First-principles data

- AbA CbC-stacked heterobilayer of Janus H-WSTe (S-W-Te from bottom to top) on MoSe2, sites lettered from the bottom, anions in capitals, strained to a common lattice: optB86b-vdW (remark: not checked against measurements) potential step ΔV (upper minus lower vacuum) 1351.1 mV, wavenumber of the rigid-layer shear mode 14.0 cm⁻¹, ω_LBM (rigid layers) 25.6 cm⁻¹
- bilayer of GaSe-type In2SSe (S-In-In-Se from the bottom) on InSe midway between AbbA BccB and AbbA CaaC stacking, sites lettered from the bottom, anions in capitals, strained to a common lattice: rev-vdW-DF2 (remark: not checked against measurements) potential step ΔV (upper minus lower vacuum) 174.0 mV
- bilayer α-In2Se3 with oppositely polarized layers (tetrahedral sides outward) in AbBcA BaCcB registry, at -2% biaxial strain, sites lettered from the bottom, anions in capitals: HSE06-D3(BJ) on r2SCAN+rVV10 geometries (remark: not checked against measurements; a layer's own planes slip at some shifts, so it may keep its form only by symmetry) potential step ΔV (upper minus lower vacuum) 13.4 mV
- AbA-BcB-AbA-stacked 3-layer MoSe2, sites lettered from the bottom, anions in capitals: HSE06-D3(BJ) on r2SCAN+rVV10 geometries (remark: not checked against measurements) potential step ΔV (upper minus lower vacuum) 0.0 mV, out-of-plane 2D polarization (positive upward) 0.000 pC/m
- 3-layer stack of BN in Ab Bc Cb stacking, sites lettered from the bottom, anions in capitals: HSE06-D3(BJ) on r2SCAN+rVV10 geometries (remark: not checked against measurements) potential step ΔV (upper minus lower vacuum) 112.9 mV, out-of-plane 2D polarization (positive upward) 1.000 pC/m
- AbC BcA stacking configuration of the parallel HfS2-on-ZrS2 bilayer, sites lettered from the bottom, anions in capitals, strained to a common lattice: optB86b-vdW (remark: not checked against measurements) potential step ΔV (upper minus lower vacuum) 16.5 mV, wavenumber of the rigid-layer shear mode 11.1 cm⁻¹, ω_LBM (rigid layers) 34.4 cm⁻¹
- untwisted double-layer MoS2 with staggered AbA BcB stacking order, at +4% biaxial strain, sites lettered from the bottom, anions in capitals: HSE06-D3(BJ) on r2SCAN+rVV10 geometries (remark: not checked against measurements) potential step ΔV (upper minus lower vacuum) -60.9 mV
- parallel bilayer of GaS on H-MoTe2 in AbA BccB stacking, sites lettered from the bottom, anions in capitals, strained to a common lattice: optB86b-vdW (remark: not checked against measurements) potential step ΔV (upper minus lower vacuum) -26.3 mV, wavenumber of the rigid-layer shear mode 16.6 cm⁻¹, ω_LBM (rigid layers) 27.1 cm⁻¹
- 1L PtS2 on 1L GaS with parallel alignment and AbbA-CaB stacking order, sites lettered from the bottom, anions in capitals, strained to a common lattice: HSE06-D3(BJ) on r2SCAN+rVV10 geometries (remark: not checked against measurements) potential step ΔV (upper minus lower vacuum) -55.4 mV
- parallel bilayer of CdI2-type CaCl2 on InSe in AbbA CaB stacking, sites lettered from the bottom, anions in capitals, strained to a common lattice: optB86b-vdW (remark: not checked against measurements) potential step ΔV (upper minus lower vacuum) 56.4 mV, wavenumber of the rigid-layer shear mode 19.0 cm⁻¹, ω_LBM (rigid layers) 31.7 cm⁻¹
- untwisted double-layer WS2 with staggered AbA BcB stacking order, sites lettered from the bottom, anions in capitals: optB86b-vdW (remark: not checked against measurements) potential step ΔV (upper minus lower vacuum) -57.2 mV, wavenumber of the rigid-layer shear mode 17.2 cm⁻¹, ω_LBM (rigid layers) 29.1 cm⁻¹, energy difference between the two topmost valence bands at K 64 meV, ⟨φ⟩_top − ⟨φ⟩_bottom (layer averages of the electrostatic potential at the atoms) -56.3 mV
- van der Waals stack of two identically oriented H-MoTe2 monolayers arranged as AbA BcB, under a vertical pressure of 1 GPa, sites lettered from the bottom, anions in capitals: HSE06-D3(BJ) on r2SCAN+rVV10 geometries (remark: not checked against measurements) potential step ΔV (upper minus lower vacuum) -67.9 mV